Computed values

Calculations on GaTaO$_{4}$ (Cmmm) with SG4 yield a volume of 10.9 Å³/atom. Calculations on TiSiC$_{2}$ (P$\bar{4}$m2) (uniaxially strained by +1% along [001]) with MACE-MPA-0 (machine-learned potential) yield a volume of 11.8 Å³/atom. With SevenNet-l3i5 (machine-learned potential), we obtain for BaTa$_{2}$O$_{6}$ (P4/mmm) a volume of 14.5 Å³/atom. Calculations on Ni2AuAg3 (P4/mmm) with HSE (remark: doubtful) yield a volume of 16.0 Å³/atom. With GGA-PBEsol, we obtain for NaClF$_{2}$ (P6$_{3}$/mmc) a volume of 17.1 Å³/atom. Calculations on HfZr$_{3}$C$_{4}$ (Cmmm) with DFT-LDA yield a volume of 12.3 Å³/atom. Calculations on ZrTiPd (I4mm) with r²SCAN yield a volume of 18.0 Å³/atom. Calculations on Li$_{2}$AlGaI$_{8}$ (C2) (uniaxially strained by -1.5% along [001]) with GGA-PBEsol yield a volume of 38.7 Å³/atom. Calculations on NiAuCu2Sn8 (I4/mmm) with N12 yield a volume of 22.2 Å³/atom. With optPBE-vdW, we obtain for Y$_{2}$ZnAl$_{6}$ (C2/m) a volume of 19.5 Å³/atom. With BEEF-vdW, we obtain for SrIrFeGe$_{2}$ (I$\bar{4}$m2) (remark: doubtful) a volume of 19.0 Å³/atom. With r2SCAN+D3(BJ), we obtain for Ca$_{2}$LaSc (P4mm) a volume of 35.7 Å³/atom.